Computed values

| Formula | Symmetry | Theory | Remark | LaAg$_{4}$In–LaAu$_{4}$In mixing energy (F-43m endmembers as reference) [meV/atom] |
|---|---|---|---|---|
| LaAg$_{3}$AuIn | R3m | r2SCAN+D3(BJ) | doubtful: it includes the strain energy of another functional's geometry | -24.75 |